DFT results

DFT (PBEsol) run on NaAuS (P63/mmc), neutral Au vacancy, 24-atom cell, from the pure elements (remark: doubtful: the cell's symmetry or starting geometry may have kept it from a lower structure) finished: formation energy = -0.26 eV
DFT-LDA run on CaPS3, S_P (q = 0) center in a sheet, 40-atom host supercell, chemical potentials taken from the elemental phases (remark: doubtful: it includes the strain energy of another functional's geometry) finished: formation energy = 2.60 eV